Calculated properties

Task: estimate the r²SCAN result for orthorhombic Nb3MoRu2 (space group Cmmm).
Answer: ε_2 at 0.5 eV excluding the intraband (Drude) term 75, ε_2 at 0.75 eV excluding the intraband (Drude) term 53, ε_2 at 1 eV excluding the intraband (Drude) term 41, ε_2 at 1.25 eV excluding the intraband (Drude) term 42, ε_2 at 1.5 eV excluding the intraband (Drude) term 41 and ε_2 at 2 eV excluding the intraband (Drude) term 42

Task: estimate the r²SCAN result for tetragonal Mn2TiGa (space group P4/mmm).
Answer: ε_2 at 3 eV excluding the intraband (Drude) term 13 and ε_2 at 5 eV excluding the intraband (Drude) term 9.4

Task: estimate the r²SCAN result for orthorhombic Ti5Si2Sb2 (space group Cmce).
Answer: ε_2 at 3 eV excluding the intraband (Drude) term 14 and ε_2 at 5 eV excluding the intraband (Drude) term 11

Task: estimate the r²SCAN result for tetragonal TaNb4Zn (space group P4/mmm).
Answer: ε_2 at 0.5 eV excluding the intraband (Drude) term 86, ε_2 at 0.75 eV excluding the intraband (Drude) term 69, ε_2 at 1 eV excluding the intraband (Drude) term 50, ε_2 at 1.25 eV excluding the intraband (Drude) term 38, ε_2 at 1.5 eV excluding the intraband (Drude) term 36 and ε_2 at 2 eV excluding the intraband (Drude) term 23

Q: What does r2SCAN+rVV10 give for cubic Ca6LaTe8 (space group Fm-3m)?
A: The ε_2 at 0.5 eV excluding the intraband (Drude) term is 14, the ε_2 at 0.75 eV excluding the intraband (Drude) term is 3.6, the ε_2 at 1 eV excluding the intraband (Drude) term is 2.7, the ε_2 at 1.25 eV excluding the intraband (Drude) term is 0.87, the ε_2 at 1.5 eV excluding the intraband (Drude) term is 0.15 and the ε_2 at 2 eV excluding the intraband (Drude) term is 0.03.

Task: estimate the r²SCAN result for tetragonal SrScPt (space group P4/nmm).
Answer: ε_2 at 3 eV excluding the intraband (Drude) term 4.9 and ε_2 at 5 eV excluding the intraband (Drude) term 7.9

Q: What does r²SCAN give for orthorhombic Bi2InS4 (space group Pbam)?
A: The ε_2 at 0.5 eV excluding the intraband (Drude) term is 16, the ε_2 at 0.75 eV excluding the intraband (Drude) term is 6.1, the ε_2 at 1 eV excluding the intraband (Drude) term is 3.5, the ε_2 at 1.25 eV excluding the intraband (Drude) term is 3.9, the ε_2 at 1.5 eV excluding the intraband (Drude) term is 3.4 and the ε_2 at 2 eV excluding the intraband (Drude) term is 2.0.

Q: What does r2SCAN+rVV10 give for rhombohedral antimony arsenide (space group R3m)?
A: The ε_2 at 3 eV excluding the intraband (Drude) term is 20 and the ε_2 at 5 eV excluding the intraband (Drude) term is 5.5.

Task: estimate the r²SCAN result for RuRh6Pt5 (space group Immm).
Answer: ε_2 at 3 eV excluding the intraband (Drude) term 14 and ε_2 at 5 eV excluding the intraband (Drude) term 4.1

Q: What does r²SCAN give for Ba2IrPt3Sn4 (space group P-4m2)?
A: The ε_2 at 3 eV excluding the intraband (Drude) term is 6.2 and the ε_2 at 5 eV excluding the intraband (Drude) term is 7.2.

Q: What does r²SCAN give for rhombohedral ZrAu4Zn3 (space group R-3m)?
A: The ε_2 at 3 eV excluding the intraband (Drude) term is 12 and the ε_2 at 5 eV excluding the intraband (Drude) term is 6.2.

Q: What does r²SCAN give for tetragonal Cu15Zn (space group P4/mmm)?
A: The ε_2 at 0.5 eV excluding the intraband (Drude) term is 28, the ε_2 at 0.75 eV excluding the intraband (Drude) term is 7.7, the ε_2 at 1 eV excluding the intraband (Drude) term is 3.4, the ε_2 at 1.25 eV excluding the intraband (Drude) term is 1.8, the ε_2 at 1.5 eV excluding the intraband (Drude) term is 1.1 and the ε_2 at 2 eV excluding the intraband (Drude) term is 6.6.

Task: estimate the r²SCAN result for orthorhombic Ca7Pt2Au2 (space group Imm2).
Answer: ε_2 at 3 eV excluding the intraband (Drude) term 4.1 and ε_2 at 5 eV excluding the intraband (Drude) term 4.6

Q: What does r²SCAN give for tetragonal Ti2Rh2In (space group P4/mbm)?
A: The ε_2 at 0.5 eV excluding the intraband (Drude) term is 65, the ε_2 at 0.75 eV excluding the intraband (Drude) term is 47, the ε_2 at 1 eV excluding the intraband (Drude) term is 36, the ε_2 at 1.25 eV excluding the intraband (Drude) term is 26, the ε_2 at 1.5 eV excluding the intraband (Drude) term is 28 and the ε_2 at 2 eV excluding the intraband (Drude) term is 29.

Task: estimate the r²SCAN result for La3Mg2Pd3In (space group Amm2).
Answer: ε_2 at 0.5 eV excluding the intraband (Drude) term 88, ε_2 at 0.75 eV excluding the intraband (Drude) term 50, ε_2 at 1 eV excluding the intraband (Drude) term 34, ε_2 at 1.25 eV excluding the intraband (Drude) term 23, ε_2 at 1.5 eV excluding the intraband (Drude) term 20 and ε_2 at 2 eV excluding the intraband (Drude) term 15

Q: What does r²SCAN give for hexagonal Sr2Pd6Ge3 (space group P-62m)?
A: The ε_2 at 0.5 eV excluding the intraband (Drude) term is 69, the ε_2 at 0.75 eV excluding the intraband (Drude) term is 48, the ε_2 at 1 eV excluding the intraband (Drude) term is 27, the ε_2 at 1.25 eV excluding the intraband (Drude) term is 18, the ε_2 at 1.5 eV excluding the intraband (Drude) term is 16 and the ε_2 at 2 eV excluding the intraband (Drude) term is 17.

Task: estimate the r²SCAN result for tetragonal Ba2Pt5P (space group I4mm).
Answer: ε_2 at 0.5 eV excluding the intraband (Drude) term 5.1, ε_2 at 0.75 eV excluding the intraband (Drude) term 7.4, ε_2 at 1 eV excluding the intraband (Drude) term 15, ε_2 at 1.25 eV excluding the intraband (Drude) term 15, ε_2 at 1.5 eV excluding the intraband (Drude) term 13 and ε_2 at 2 eV excluding the intraband (Drude) term 20

Q: What does r²SCAN give for tetragonal NiRh2Zn (space group I-4m2)?
A: The ε_2 at 3 eV excluding the intraband (Drude) term is 13 and the ε_2 at 5 eV excluding the intraband (Drude) term is 5.4.

Q: What does r²SCAN give for SrNi2Ge (space group P63/mmc)?
A: The ε_2 at 0.5 eV excluding the intraband (Drude) term is 3.6, the ε_2 at 0.75 eV excluding the intraband (Drude) term is 3.6, the ε_2 at 1 eV excluding the intraband (Drude) term is 5.3, the ε_2 at 1.25 eV excluding the intraband (Drude) term is 11, the ε_2 at 1.5 eV excluding the intraband (Drude) term is 14 and the ε_2 at 2 eV excluding the intraband (Drude) term is 9.1.

Q: What does r²SCAN give for ZnGa6Sn2 (space group C2/m)?
A: The ε_2 at 0.5 eV excluding the intraband (Drude) term is 156, the ε_2 at 0.75 eV excluding the intraband (Drude) term is 95, the ε_2 at 1 eV excluding the intraband (Drude) term is 64, the ε_2 at 1.25 eV excluding the intraband (Drude) term is 52, the ε_2 at 1.5 eV excluding the intraband (Drude) term is 41 and the ε_2 at 2 eV excluding the intraband (Drude) term is 26.

Task: estimate the r²SCAN result for tetragonal Mg4Pt5Cu (space group P4/mmm).
Answer: ε_2 at 0.5 eV excluding the intraband (Drude) term 16, ε_2 at 0.75 eV excluding the intraband (Drude) term 20, ε_2 at 1 eV excluding the intraband (Drude) term 22, ε_2 at 1.25 eV excluding the intraband (Drude) term 23, ε_2 at 1.5 eV excluding the intraband (Drude) term 22 and ε_2 at 2 eV excluding the intraband (Drude) term 18

Q: What does r²SCAN give for CoRhPd (space group Cmcm)?
A: The ε_2 at 0.5 eV excluding the intraband (Drude) term is 62, the ε_2 at 0.75 eV excluding the intraband (Drude) term is 54, the ε_2 at 1 eV excluding the intraband (Drude) term is 50, the ε_2 at 1.25 eV excluding the intraband (Drude) term is 55, the ε_2 at 1.5 eV excluding the intraband (Drude) term is 49 and the ε_2 at 2 eV excluding the intraband (Drude) term is 33.

Q: What does r2SCAN+rVV10 give for tetragonal YScSb (space group I4/mmm)?
A: The ε_2 at 3 eV excluding the intraband (Drude) term is 13 and the ε_2 at 5 eV excluding the intraband (Drude) term is 9.6.

Q: What does r²SCAN give for rhombohedral Ir3Ga4 (space group R-3m)?
A: The ε_2 at 0.5 eV excluding the intraband (Drude) term is 34, the ε_2 at 0.75 eV excluding the intraband (Drude) term is 33, the ε_2 at 1 eV excluding the intraband (Drude) term is 31, the ε_2 at 1.25 eV excluding the intraband (Drude) term is 25, the ε_2 at 1.5 eV excluding the intraband (Drude) term is 19 and the ε_2 at 2 eV excluding the intraband (Drude) term is 16.